crystal  space group  case  theory  result
Hf3WMo(PO4)6  R3, no. 146  -  r²SCANh  theoretical minimum direct energy gap 2.92 eV; theoretical band-gap energy (incl. SOC) 2.84 eV; crystallographic density D$_{x}$ 4.79 g/cm3; E$_{hull}$ (compound itself excluded from the hull) 76 meV per atom
Sc$_{5}$As$_{2}$  Cmcm  -  PBEsol  B$_{0}$ 83 GPa
Ni$_{2}$K$_{2}$Si$_{2}$O$_{7}$ (10$\bar{1}$0)  P$\bar{3}$1m  -  r²SCAN+U  surface energy per unit area 0.67 J m-2
Nb$_{8}$CuSi$_{2}$S$_{16}$F$_{6}$  P3m1  -  vdW-DF3-opt2  crystallographic density D$_{x}$ 4.00 g/cm3; E$_{hull}$ (compound itself excluded from the hull) 45 meV per atom; DOS(E$_{F}$) 0.40 per eV per atom
Pd$_{23}$RhCs$_{6}$Te$_{12}$ (001)  Cm  -  the study of adsorption in BEEF-vdW (on RPBE's structures)  σ$_{BEEF}$-vdW(ΔE$_{ads}$(H)) 0.13 eV
Sc$_{3}$CsO$_{5}$ (0001)  P$\bar{6}$m2  -  r²SCAN+rVV10  ionization potential 2.27 eV
Re$_{2}$W$_{5}$C$_{7}$  Amm2  -  PBEsol  average volume per atom 10.1 Å3/atom
Zn$_{2}$Pt$_{5}$Hf  I4/mmm  -  r2SCAN  heat of formation -0.86 eV atom⁻¹
Nb$_{5}$Ga$_{7}$Li$_{4}$O$_{10}$  P$\bar{6}$m2  -  r2SCAN  heat of formation -1.89 eV atom⁻¹
CsC7Bi3  P-6  -  a learned potential, on slabs that it relaxed and DFT didn't  average surface energy of the equilibrium crystal shape from slabs relaxed with a machine-learned potential rather than DFT 0.39 J m-2; Wulff area fraction of the main facet family from slabs relaxed with a machine-learning potential but not with DFT 75 %; flatness of the Wulff polyhedron based on surface slabs relaxed only with a machine-learned force field 7.37; elongation of the Wulff construction from slabs optimized with a machine learning interatomic potential but not with DFT 1; sphericity of the equilibrium crystal shape from slabs relaxed with a machine-learning potential rather than DFT 0.53
Cd$_{7}$Mg$_{8}$AgTe$_{16}$  P1  -  r2SCAN  average volume per atom 34.3 Å3/atom
Ga$_{4}$Ge$_{3}$O$_{12}$  C2/m  carriers: electrons  HSE06 with spin-orbit coupling where it matters, over all directions  effective mass of electrons 0.28 m_e